Simulation summary

When a near-interface interstitial H atom in the HfO2-on-GaN(0001) stack (2.5 Å from interface 1 on the GaN side, Ga-polar GaN(0001)/HfO2, bound to 1 N in the +1 charge state and 3 Ga in the -1 state) is calculated with HSE06 (remark: one site in one model), the total spin magnetization in charge state +1 is 0.00 Bohr magnetons, the distance from the H atom to its nearest bonded neighbor, N, in the +1 charge state is 1.029 Å and the net atomic charge on the H atom from IAO population analysis, charge state +1 is 0.30 e.
We ran HSE06 on an O vacancy with added 2 H near the interface of SiO2 on the polar faces of 4H-SiC (0.7 Å into the amorphous SiO2 from interface 2, the C face (000-1) of 4H-SiC against SiO2) (remark: one site in one model) and found that its total spin magnetization in charge state 0 is 0.00 Bohr magnetons.
We ran HSE06 on a near-interface V_O–F defect in the m-HfO2(001)/a-SiO2 stack (within monoclinic HfO2, 0.8 Å away from interface no. 2) (remark: one site in one model) and found that its total spin magnetization in charge state -1 is 0.00 Bohr magnetons, its distance from the F atom to its nearest bonded neighbor, Hf, in the -1 charge state is 2.021 Å and its net atomic charge on the F atom from IAO population analysis, charge state -1 is -0.47 e.
We ran HSE06 on B on Si's site with added H near the interface of pseudomorphic Si0.75Ge0.25 on Si(001) (d_int = 3.4 Å (in Si0.75Ge0.25, from interface #1)) (remark: one site in one model) and found that its total spin magnetization in charge state 0 is 0.00 Bohr magnetons.
We ran r2SCAN+rVV10 on free-standing graphene with a six-atom hole (one ring) whose 6 rim atoms each carry one F (repeating cell of 72 sheet atoms) and found that its M_tot (spin) is 0.00 Bohr magnetons, its radius of the widest straight channel through the sheet (to the nuclei) is 1.73 Å, its out-of-plane buckling is 0.47 Å and its largest displacement of an atom as the defect relaxes is 0.26 Å.
We ran HSE06 on a Ge monovacancy near the interface between GeO2 and Ge(001) (depth 2.1 Å in Ge (interface 1), site coordinated by 4 Ge) (remark: one site in one model) and found that its total spin magnetization in charge state -3 is 1 Bohr magnetons, its shortest distance between Ge atoms on opposite sides of the vacancy, charge state -3 is 3.13 Å and its maximum Hirshfeld spin moment on a single atom (Ge), charge state -3 is 0.19 Bohr magnetons.
We ran HSE06 on oxygen interstitial near the heterointerface of an amorphous SiO2 film on amorphous InGaZnO4 (in a-InGaZnO4, 4.7 Å from interface 1, bonded to 1 In, 1 O and 1 Zn for q = +2, to 1 Ga, 1 In and 1 Zn for q = -2) (remark: one site in one model) and found that its total spin magnetization in charge state -1 is 1 Bohr magnetons, its distance from the O atom to its nearest bonded neighbor, Zn, in the -1 charge state is 2.063 Å, its net atomic charge on the O atom from IAO population analysis, charge state -1 is -0.61 e and its maximum Hirshfeld spin moment on a single atom (O), charge state -1 is 0.73 Bohr magnetons.
When V_O near the a-Al2O3/a-SiO2 interface (d = 3.2 Å from interface 2 into a-Al2O3, local coordination 3 × Al) is calculated with HSE06 (remark: one site in one model), the total spin magnetization in charge state +2 is 0.00 Bohr magnetons and the shortest distance between Al atoms on opposite sides of the vacancy, charge state +2 is 3.33 Å.
We ran HSE06 on an oxygen vacancy with H added, close to the interface between Al2O3 and Ga-terminated GaAs(001) (0.1 Å into the amorphous Al2O3 from interface 1, the upper cation-terminated (001) face of GaAs against Al2O3) (remark: one site in one model) and found that its total spin magnetization in charge state -1 is 0.00 Bohr magnetons, its distance from the H atom to its nearest bonded neighbor, Al, in the -1 charge state is 1.699 Å and its net atomic charge on the H atom from IAO population analysis, charge state -1 is -0.18 e.
When a gallium vacancy near the interface of HfO2 with the (110) surface of GaAs (3.3 Å into the GaAs from interface 2, lower (110) GaAs surface against HfO2, 4 As nearest neighbours) is calculated with HSE06 (remark: one site in one model), the total spin magnetization in charge state -2 is 1 Bohr magnetons, the shortest distance between As atoms on opposite sides of the vacancy, charge state -2 is 3.44 Å and the maximum Hirshfeld spin moment on a single atom (As), charge state -2 is 0.36 Bohr magnetons.
We ran HSE06+D3(BJ) on O_S near the a-HfO2/monolayer MoS2 interface (2.1 Å deep in single-layer MoS2 (interface 1), Mo-coordinated site, CN = 3) (remark: one site in one model) and found that its total spin magnetization in charge state 0 is 0.00 Bohr magnetons, its distance from the O atom to its nearest bonded neighbor, Mo, in the 0 charge state is 2.046 Å and its net atomic charge on the O atom from IAO population analysis, charge state 0 is -0.67 e.
We ran RPBE-D3(0) on r2SCAN+rVV10 geometries on one H2 molecule on free-standing 1L 1H-MoSe2 with a monovacancy of Se in the top Se sublayer (dissociated and chemically bound to the sheet) (remark: one such state, which may not be the lowest) and found that its M_tot (spin) is 2 Bohr magnetons.
When P on Si's site with added H near the interface of Si4O5N2 on Si(001) (1.0 Å into the Si from interface 1) is calculated with HSE06 (remark: one site in one model), the total spin magnetization in charge state +1 is 1 Bohr magnetons and the maximum Hirshfeld spin moment on a single atom (P), charge state +1 is 0.51 Bohr magnetons.
We ran HSE06 on a Si vacancy near the interface of SiO2 on Si0.75Ge0.25(110) strained to Si (6.5 Å into the Si0.75Ge0.25 from interface 2, at a site bonded to 2 Ge + 2 Si) (remark: one site in one model) and found that its total spin magnetization in charge state -2 is 0.00 Bohr magnetons and its min. Si-Ge distance across vacancy (charge state -2) is 2.81 Å.
We ran HSE06 on an O vacancy near the interface of SiO2 on the polar faces of Al0.25Ga0.75N (5.6 Å into the amorphous SiO2 from interface 1, the metal face, (0001), of Al0.25Ga0.75N against SiO2, at a site bonded to 2 Si) (remark: one site in one model) and found that its total spin magnetization in charge state +2 is 0.00 Bohr magnetons and its shortest distance between Si atoms on opposite sides of the vacancy, charge state +2 is 6.37 Å.
We ran HSE06 on the Ge dangling bond backed by Si_2Ge, with added Cl, in the interface region of SiO2 on a strain-relaxed Si0.25Ge0.75(001) substrate (d_int = 0.9 Å (in Si0.25Ge0.75, from interface #1)) (remark: one site in one model) and found that its total spin magnetization in charge state 0 is 0.00 Bohr magnetons, its distance from the Cl atom to its nearest bonded neighbor, Ge, in the 0 charge state is 2.180 Å and its net atomic charge on the Cl atom from IAO population analysis, charge state 0 is -0.28 e.